Computed values

Formula, Case, Theory, Remark, Result
Cl/Si(001)-(2×1), "band of the antisymmetric Ge-H stretch of GeH3 bonded to Ge (2 modes per cell) at the reacting site after the step GeH4(g) + Cl* → GeH3* + HCl(g) (at a surface Ge atom next to Si), 2.4 nm² cell", rev-vdW-DF2, the product may have lower forms, harmonic freq. (intensity-weighted avg.) 2114 cm-1
amorphous SiO2 surface with 4.1 OH groups per nm², "band of the bend of OH bonded to Si (the higher in wavenumber of 2 such; one mode per cell) at the reacting site before the step O-H* + O-SiH3* → (O)2SiH2* + H2 (earlier: SiH3(NiPr2) binds at O-H and loses NiPr2 as HNiPr2), 1.5 nm² cell", r2SCAN+rVV10, "such values missed their lab check in r2SCAN+rVV10; one small patch, and a learned potential made the glass", ν̃_harm 1107 cm-1